DFT results

MACE-MPA-0 (machine-learned potential) predicts that Cs2NbOF5 (I4mm, no. 107) has a polycrystalline shear modulus in the Voigt-Reuss-Hill approximation of 3.17 GPa, a Hill Young's modulus EH of 8.73 GPa, a C11 of 14.33 GPa, a C12 of 10.29 GPa, a C13 of 9.78 GPa and a C33 of 19.04 GPa.
MACE-MPA-0 (machine-learned potential) predicts that BaSiTe3 (P-1) has a polycrystalline shear modulus in the Voigt-Reuss-Hill approximation of 5.57 GPa, a Hill Young's modulus EH of 14.99 GPa, a VRH Poisson's ratio of 0.345, a speed of sound (longitudinal, polycrystalline) of 2.199 km s⁻¹, an isotropic aggregate VS of 1.071 km s⁻¹ and a Debye temperature derived from elastic moduli of 107.0 K.
PBEsol predicts that SnSi3 (P-3m1, no. 164) has a polycrystalline shear modulus in the Voigt-Reuss-Hill approximation of 41.55 GPa, a Hill Young's modulus EH of 104.9 GPa, a C11 of 129.4 GPa, a C12 of 52.60 GPa, a C13 of 32.32 GPa and a C33 of 168.1 GPa.
PET-MAD-S 1.6+D3(BJ) (machine-learned potential) predicts that Mg3CdZn2O6 (P3m1) has a polycrystalline shear modulus in the Voigt-Reuss-Hill approximation of 34.88 GPa, a Hill Young's modulus EH of 95.85 GPa, a C11 of 180.7 GPa, a C12 of 104.5 GPa, a C13 of 99.24 GPa and a C33 of 175.3 GPa.
PET-MAD-S 1.6 (machine-learned potential) predicts that LiZrIrPb (F-43m) has a polycrystalline shear modulus in the Voigt-Reuss-Hill approximation of 42.19 GPa, a Hill Young's modulus EH of 114.0 GPa, a C11 of 159.5 GPa, a C12 of 111.4 GPa, a C44 of 61.38 GPa and a VRH Poisson's ratio of 0.351.
PET-MAD-S 1.6 (machine-learned potential) predicts that Y4AsSbBi2 (P2/m, no. 10) has a polycrystalline shear modulus in the Voigt-Reuss-Hill approximation of 35.05 GPa, a Hill Young's modulus EH of 86.94 GPa, a VRH Poisson's ratio of 0.240, a speed of sound (longitudinal, polycrystalline) of 3.861 km s⁻¹, an isotropic aggregate VS of 2.258 km s⁻¹ and a Debye temperature derived from elastic moduli of 241.8 K.
r2SCAN gives ZrAuLi (I4mm, no. 107) a polycrystalline shear modulus in the Voigt-Reuss-Hill approximation of 22.88 GPa, a Hill Young's modulus EH of 63.52 GPa, a C11 of 98.17 GPa, a C12 of 91.25 GPa, a C13 of 83.84 GPa and a C33 of 153.9 GPa.
PET-MAD-S 1.6 (machine-learned potential) gives In7P6As (R3m, no. 160) a polycrystalline shear modulus in the Voigt-Reuss-Hill approximation of 28.70 GPa, a Hill Young's modulus EH of 74.81 GPa, a C11 of 108.7 GPa, a C12 of 44.30 GPa, a C13 of 36.94 GPa and a C33 of 116.9 GPa.
PET-OMAD-S (machine-learned potential) gives In2Al5As6P (R3m) a polycrystalline shear modulus in the Voigt-Reuss-Hill approximation of 32.38 GPa, a Hill Young's modulus EH of 83.13 GPa, a C11 of 113.8 GPa, a C12 of 42.24 GPa, a C13 of 34.88 GPa and a C33 of 124.6 GPa.
MACE-MPA-0 (machine-learned potential) gives MgRh3In2 (P-3m1, no. 164) a polycrystalline shear modulus in the Voigt-Reuss-Hill approximation of 58.27 GPa, a Hill Young's modulus EH of 152.5 GPa, a C11 of 224.7 GPa, a C12 of 93.46 GPa, a C13 of 77.19 GPa and a C33 of 250.4 GPa.
PBEsol predicts that FeCo3Ga4 (P4/mmm) has a polycrystalline shear modulus in the Voigt-Reuss-Hill approximation of 95.60 GPa, a Hill Young's modulus EH of 247.6 GPa, a C11 of 281.9 GPa, a C12 of 167.7 GPa, a C13 of 154.7 GPa and a C33 of 292.1 GPa.
PET-MAD-S 1.6 (machine-learned potential) predicts that Y2ZrScSn4 (Cm, no. 8) has a polycrystalline shear modulus in the Voigt-Reuss-Hill approximation of 46.61 GPa, a Hill Young's modulus EH of 116.0 GPa, a highest zone-center phonon frequency of the computed cell of 207.3 cm-1, an enthalpy of mixing ΔH_mix from the Amm2 end members YScSn2 and YZrSn2 of 2.316 meV/atom, a VRH Poisson's ratio of 0.244 and a speed of sound (longitudinal, polycrystalline) of 4.637 km s⁻¹.